Simulation summary

Ag2 Ca2 F2 Se1 Te1 (P4mm) by r²SCAN -> calculated band gap Eg 1.32 eV
(112̄0) Sc2 Se1 Si1 surface (R3̄m), 3.8 Å film by r²SCAN -> conduction band minimum below the vacuum level 3.89 eV